First-principles data

With rigid-ion Morse (force field), we obtain for Sc2MgO4 in R3m (remark: without LO-TO splitting) a highest-frequency Γ mode without LO–TO splitting of 867 cm^-1.
Calculations on NaHf2N3 in P-3m1 (+1% biaxial strain in the (0001) plane, other dimensions held) with PBEsol (remark: without LO-TO splitting) yield a highest-frequency Γ mode without LO–TO splitting of 621 cm^-1.
With MACE-MPA-0 (machine-learned potential), we obtain for ScPdAg4 in F-43m a Voigt–Reuss–Hill shear modulus of 11.25 GPa, an E_VRH of 32.44 GPa, a single-crystal elastic constant C11 of 131.9 GPa, a single-crystal elastic constant C12 of 75.33 GPa, a single-crystal elastic constant C44 of 5.38 GPa and a ν_VRH of 0.443.
Calculations on Y2AgAu in Fm-3m with PET-OMAD-S (machine-learned potential) yield a Voigt–Reuss–Hill shear modulus of 30.91 GPa, an E_VRH of 82.10 GPa, a frequency of the highest optical mode at Γ in the computed cell of 158.3 cm^-1, an E_mix (ref. YAg and YAu, both Pm-3m) of -5.214 meV/atom, a ν_VRH of 0.328 and a polycrystalline longitudinal elastic wave velocity vl of 3.686 km/s.